DFT (PBEsol) gives a (10-10)-oriented Fe<sub>2</sub>Co<sub>3</sub>Ge surface [#164] (10.3-Å-thick slab) an E<sub>surf</sub> of 2.61 J m-2. r2SCAN meta-GGA predicts that a (10-11)-oriented mercury surface [#194] (10.0-Å-thick slab) (remark: doubtful: it includes the strain energy of another functional's geometry) has an E<sub>surf</sub> of 0.15 J m-2. PBEsol+D3 predicts that the (010) surface of Ag2ZnIn2S5 [Cm] (7.9 Å film) (remark: doubtful: it includes the strain energy of another functional's geometry) has an E<sub>surf</sub> of 0.65 J m-2. BEEF-vdW gives the (11-20) surface of AlB3N4 [R3m] (6.7 Å film) (remark: doubtful: it includes the strain energy of another functional's geometry) an E<sub>surf</sub> of 1.37 J m-2. DFT (PBEsol) gives a (110)-oriented BaScAgS<sub>2</sub>Se surface [#63] (3.8-Å-thick slab) an E<sub>surf</sub> of 0.65 J m-2. HSE06 hybrid DFT predicts that a (100)-oriented TaVMo surface [#129] (7.8-Å-thick slab) (remark: doubtful: it includes the strain energy of another functional's geometry) has an E<sub>surf</sub> of 2.92 J m-2. DFT (PBEsol) gives a (110)-oriented calcium pyrotantalate surface [#12] (5.4-Å-thick slab) an E<sub>surf</sub> of 0.84 J m-2. DFT (PBEsol) predicts that a (001)-oriented Au<sub>2</sub>Ag<sub>8</sub>In surface [#12] (18.7-Å-thick slab) has an E<sub>surf</sub> of 1.27 J m-2. r²SCAN+SOC gives a (100)-oriented Nb<sub>2</sub>Si surface [#140] (12.3-Å-thick slab) an E<sub>surf</sub> of 3.10 J m-2. r2SCAN meta-GGA gives a (110)-oriented CsCl-type CaPd surface (14.7-Å-thick slab) an E<sub>surf</sub> of 0.79 J m-2. rev-vdW-DF2 gives a (100)-oriented NbIr surface [#51] (6.8-Å-thick slab) (remark: doubtful: it includes the strain energy of another functional's geometry) an E<sub>surf</sub> of 2.67 J m-2. PET-MAD-S 1.6 (machine-learned potential) predicts that a (100)-oriented VTaC<sub>2</sub> surface [#12] (19.4-Å-thick slab) has an E<sub>surf</sub> of 1.54 J m-2. r²SCAN+SOC predicts that the (101) surface of B11 TiAg [P4/nmm] (13.5 Å film) (remark: doubtful: it includes the strain energy of another functional's geometry) has an E<sub>surf</sub> of 1.83 J m-2. HSE06 hybrid DFT gives a (110)-oriented Ag<sub>2</sub>Cu<sub>3</sub>Al<sub>8</sub> surface [#65] (6.8-Å-thick slab) (remark: doubtful: it includes the strain energy of another functional's geometry) an E<sub>surf</sub> of 1.11 J m-2. PET-OMat-S+D3(BJ) (machine-learned potential) gives a (010)-oriented InGaP<sub>2</sub> surface [#8] (8.0-Å-thick slab) an E<sub>surf</sub> of 0.87 J m-2. r²SCAN+rVV10 predicts that a (0001)-oriented ZnIr<sub>2</sub>Sn<sub>2</sub> surface [#164] (11.0-Å-thick slab) has an E<sub>surf</sub> of 0.98 J m-2. DFT (PBEsol) predicts that a (11-20)-oriented BeZn<sub>2</sub>Se<sub>2</sub>Te surface [#156] (9.9-Å-thick slab) has an E<sub>surf</sub> of 0.44 J m-2. DFT-LDA gives a (0001)-oriented Mg<sub>4</sub>PdAu<sub>2</sub> surface [#166] (21.9-Å-thick slab) (remark: doubtful: it includes the strain energy of another functional's geometry) an E<sub>surf</sub> of 0.93 J m-2. r2SCAN meta-GGA predicts that a (100)-oriented HfAgZn surface [#129] (7.8-Å-thick slab) has an E<sub>surf</sub> of 1.68 J m-2. HISS gives a (100)-oriented SrCuSF surface [#129] (5.8-Å-thick slab) (remark: doubtful: it includes the strain energy of another functional's geometry) an E<sub>surf</sub> of 0.76 J m-2. r2SCAN meta-GGA gives a (110)-oriented TiTa<sub>2</sub>Ru<sub>4</sub>Al surface [#123] (6.6-Å-thick slab) an E<sub>surf</sub> of 2.56 J m-2. HSE06 hybrid DFT gives a (10-10)-oriented Fe<sub>7</sub>Co<sub>2</sub> surface [#164] (6.9-Å-thick slab) (remark: doubtful: it includes the strain energy of another functional's geometry) an E<sub>surf</sub> of 2.41 J m-2. HSE06 hybrid DFT predicts that the (10-10) surface of MnFeSi [P-62m] (21.8 Å film) (remark: doubtful: it includes the strain energy of another functional's geometry) has an E<sub>surf</sub> of 1.93 J m-2. SOGGA gives a (010)-oriented La<sub>3</sub>Rh<sub>4</sub>Ga<sub>2</sub> surface [#12] (8.4-Å-thick slab) (remark: doubtful: it includes the strain energy of another functional's geometry) an E<sub>surf</sub> of 1.38 J m-2.